With LDA (VWN), we obtain for HfNbCN (space group P4/mmm) a density of states N(E) averaged over approximately E_F ± 0.2 eV of 0.360 states/eV per atom and a ⟨v_F⟩ of 7.824 10⁵ m/s.
With SCAN, we obtain for Pd2Si (space group P63/mmc) a density of states N(E) averaged over approximately E_F ± 0.2 eV of 0.426 states/eV per atom.
With DFT (PBE), we obtain for Ni6GeSi2 (space group P31m) (on the lattice of Pd6GeSi2) (remark: doubtful) a density of states N(E) averaged over approximately E_F ± 0.2 eV of 0.368 states/eV per atom.
Calculations on TiMoS4 (space group P-6m2) (+0.75% shear strain between [11-20] and [1-100]) with DFT-LDA (remark: doubtful) yield a density of states N(E) averaged over approximately E_F ± 0.2 eV of 0.202 states/eV per atom.